According to DD-RSH-CAM, a Be dopant on a Zr site (Be_{Zr}) in HZO (#4) (ordered alloy) has a distance from the Be atom to its nearest neighbour, O (charge +3) of 1.62 Å, a displacement of the Be atom from the lattice site (charge +3) of 0.91 Å, a distance from the Be atom to its nearest neighbour, O (charge +2) of 1.65 Å, a displacement of the Be atom from the lattice site (charge +2) of 0.68 Å, a distance from the Be atom to its nearest neighbour, O (charge -2) of 1.55 Å and a displacement of the Be atom from the lattice site (charge -2) of 1.07 Å.